Simulation summary

orthorhombic CsKPtTe2 (space group #44) by PBEsol → theoretical bandgap energy 0.82 eV
MgHg4Se5 (space group I-4m2), (100) surface, 8.7 Å film by N12-SX → theoretical bandgap energy 1.46 eV
monoclinic PbBiO2F (space group #11) by HSE06 → theoretical bandgap energy 3.30 eV
monoclinic Na2Li2NpO5 (space group #8) by PBEsol+SOC → theoretical bandgap energy 0.60 eV
MnPd4 (space group I4/m), (001) surface, 3.9 Å film by PBEsol (remark: not the ground state) → theoretical bandgap energy 0.00 eV
(0001) rhombohedral MnFe2Ni2 surface (space group #166), 8.0 Å film by r2SCAN → theoretical bandgap energy 0.00 eV
monoclinic Mn3Co2 (space group #15) by PBEsol+SOC → theoretical bandgap energy 0.00 eV
(10-10) hexagonal KSrBi surface (space group #194), 15.3 Å film by PBEsol → theoretical bandgap energy 0.00 eV
(100) tetragonal RuRh8 surface (space group #139), 16.0 Å film by HSE06 → theoretical bandgap energy 0.00 eV
Ir2Ni5Pt7Ag2 (space group I-42m) by r2SCAN → theoretical bandgap energy 0.00 eV
Mg2NiSi (space group P63/mmc), (11-20) surface, 6.1 Å film by HISS → theoretical bandgap energy 0.00 eV
orthorhombic HfZr2Ti2N5 (space group #71) by HSE06 → theoretical bandgap energy 0.00 eV
NiAgSe3 (space group C2/m), (010) surface, 17.3 Å film by HSE06 → theoretical bandgap energy 0.00 eV
tetragonal InGa4P2As3 (space group #119) by HISS → theoretical bandgap energy 1.82 eV
monoclinic CaSb2O4 (space group #12), two-dimensional (2D) nanosheet, 2 layers by HSE06+D3(BJ) → theoretical bandgap energy 3.75 eV
orthorhombic Sr2HfTe4 (space group #55) by GLLB-SC → theoretical bandgap energy 1.11 eV
hexagonal SrAl2As2 (space group #194) by HSE06 → theoretical bandgap energy 0.69 eV
(11-20) trigonal Ti3WAl2C2 surface (space group #156), 4.5 Å film by HSE03 → theoretical bandgap energy 0.00 eV
monoclinic Pt5Cu7 (space group #12) by BEEF-vdW → theoretical bandgap energy 0.00 eV
RuPdGa2, (110) surface slab, about 9 Å thick, with Sn for the outermost Ga by HISS → theoretical bandgap energy 0.00 eV
(110) tetragonal VW8 surface (space group #139), 19.9 Å film by r2SCAN → theoretical bandgap energy 0.00 eV
monoclinic Ga3Al3SbP2As3 (space group #8) by HSE06 → theoretical bandgap energy 1.79 eV
Ru4Ir (space group R-3m), (10-11) surface, 4.6 Å film by PBEsol → theoretical bandgap energy 0.00 eV
(110) tetragonal V8Au surface (space group #139), 12.5 Å film by HISS → theoretical bandgap energy 0.00 eV